- clean RuAl(110) slab, C atom (bonded to H and 2 C, and to Ru of the surface; one of 5 alike) of intact adsorbed NiCp2, coverage 1.00 per nm²: PBEsol ΔSCF on r2SCAN+rVV10 geometries (remark: its lab check passed, but had no case like this; partly dissociated, with a bond stretched by over 18%) C 1s binding energy (referenced to the Fermi level, calibrated to one measured line) 284.14 eV
- alpha-aluminum oxide, Na substitutional on Al, charge +1, spin 3/2, about C3 symmetry, nucleus: Al with 6 O at 1.85 to 1.97 Å, 2.92 Å from the atom with the most spin, mean of 3 alike: HSE06 (remark: the ground state is unsure; the isotropic part lacks core polarization) isotropic component of the aluminum-27 hyperfine interaction -2.41 MHz, ²⁷Al anisotropic hyperfine constant b (A∥ = a + 2b) 0.27 MHz
- cadmium telluride (CdTe) (F-43m), in tension along [210], other stresses relaxed: PBEsol true stress in tension at 15% strain 4.70 GPa, true stress in tension at 17.5% strain 5.19 GPa, true stress in tension at 20% strain 5.45 GPa, true stress in tension at 22.5% strain 5.56 GPa, true stress in tension at 25% strain 5.35 GPa
- Mg3CdTe4 (P-43m), interstitial Al, an ordered alloy: HSE06 (remark: a lower state may be missing; spin-orbit coupling matters here, and is left out; the host's gap may be too narrow; this method missed its lab check) transition level ε(+3/+1) measured from the VBM 1.13 eV, transition level ε(+3/+1) measured down from the CBM 1.63 eV, transition level ε(+1/-1) measured from the VBM 2.49 eV, transition level ε(+1/-1) measured down from the CBM 0.26 eV
- zinc(II) oxide (ZnO), defect pair of a vacancy on the Zn sublattice and a N substitutional on O, net spin 1 μB at charge 0 and 2 μB at charge -1, in a metastable form at charge 0: DD-r2SCAN (remark: one charge is never the lowest (negative U); may be a broken-symmetry spin state) generalized coordinate change ΔQ, charge states 0/-1 2.69 amu^½ Å, maximum atomic displacement between charge states 0 and -1 0.17 Å
- α-quartz SiO2 (P3221), Al on Si's site next to Sn on Si's site, net spin 0 μB at charge -1 and 1 μB at charge -2: HISS (remark: the same atoms are lower as another defect; the pair isn't bound at some charges; such values missed their lab check) FWHM at 0 K of the luminescence from hole capture by a centre of charge -2 0.66 eV
- ruthenium metal (Ru) (P63/mmc), random distribution of Ar on the Ru sublattice, 6.2 per 100 lattice sites: PBEsol ρ_calc 11.8 g/cm^3, volume change relative to the perfect crystal with the same number of lattice sites (uncertainty at least 0.5 percentage points) 3.2 %
- AlN(0001) with a mixed 3:1 OH:H2O termination covering all outermost Al atoms, etch step *Al + *OH + HBr(g) → *Al-Br + H2O(g) (HBr turning OH into H2O), 1.00 nm² cell: RPBE//r2SCAN+rVV10 (remark: not checked against measurements; includes a rearrangement after desorption; other bonds change too; the polar slab has an unscreened field; the surface is metastable, as it has a lower form) desorption energy of the gas-phase product -0.53 eV
- LiNbO3-type lithium tantalate, Sr substitutional on Ta: r2SCAN with HSE06 band edges + a polaron self-interaction correction (remark: the host's gap is unsure; the carriers probably lie mostly on the host's atoms) transition level ε(-2/-3) measured from the VBM 1.75 eV, transition level ε(-2/-3) measured down from the CBM 3.69 eV
- previously adsorbate-free (111) face of Cu2O loaded with 7.3 HCl per square nanometer, 1.24 nm² cell: r2SCAN+rVV10 (remark: a rebuilt layer, which a real surface needn't reach) Q_Bader (mean, before modification) of surface Cu that ends up bonded to 1 added Cl 0.46 e, ⟨q_Bader⟩ after modification, surface Cu coordinated by 1 added Cl 0.54 e, mean length of the intact back bonds to Cu, O before the modification (surface Cu bonded to 1 Cl of the added atoms) 2.400 Å, mean length of the intact back bonds to Cu, O after the modification (surface Cu bonded to 1 Cl of the added atoms) 2.452 Å
- indium(III) arsenide (InAs) (F-43m), in compression along [100], other stresses relaxed: r2SCAN [010] lateral strain at a longitudinal compressive strain of 24% 10.1 %, [010] lateral strain at a longitudinal compressive strain of 26% 11.0 %, [010] lateral strain at a longitudinal compressive strain of 28% 11.9 %, [010] lateral strain at a longitudinal compressive strain of 30% 12.8 %
- ordered In0.5Al0.5P (P-4m2), Au in an interstitial position: r2SCAN (remark: a lower state may be missing) number of unpaired electrons (q = +1) 0.0, number of unpaired electrons (q = 0) 1, number of unpaired electrons (q = -1) 0.0
- intragranular diffusion of Zn in bulk Ir: r2SCAN (remark: this method missed its lab check) relative energy of substitutional Zn, referenced to the most stable Zn state there 0.00 eV, energy difference between the substitutional Zn–vacancy pair on Ir sites and the most stable state of Zn there 1.63 eV
- Ga2O3 in the amorphous phase, O atom (bonded to 3 Ga; 3.06 Å from the defect) at an O vacancy (charge 0; the missing O was bonded to 3 Ga; nearest metals Ga at 1.7 Å, Ga at 1.7 Å, Ga at 2.1 Å, Ga at 3.1 Å and Ga at 3.2 Å): LAK on r2SCAN geometries (remark: such values missed their lab check; a learned potential made the glass) oxygen-17 quadrupolar coupling C_Q 5.95 MHz
- amorphous indium gallium zinc oxide with an atomic ratio of In:Ga:Zn = 1:1:2, Ga atom (with a share of the trapped electrons; neighbours O at 1.84, 1.98 and 1.98 Å; nearest metal Ga at 2.48 Å; 1.42 Å from the defect) at an O vacancy with one H 2.1 Å away (charge -1; as H on metal; the missing O was bonded to 2 Ga and 1 Zn; the metals nearest to the vacant site are Ga at 1.4 Å, Ga at 1.4 Å, Zn at 2.1 Å, In at 3.1 Å and Zn at 3.1 Å): HSE06 on r2SCAN geometries (remark: such values missed their lab check; a learned potential made the glass; metals trap two of the electrons, and in HSE06 such forms are almost never as stable as charge +1) NQCC C_Q for Ga-71 -33.7 MHz, quadrupolar asymmetry parameter ηQ 0.81
- an extra Ir atom in organosilicate glass (SiCOH) with CH2 as a quarter of its bridges, charge +1, mean over cells: PBEsol on r2SCAN geometries (remark: not checked against measurements; the glass is a bond-switching model; a saddle is unconfirmed; a lower path may be missing) barrier to diffuse 10 Å from its lowest-energy site 3.85 eV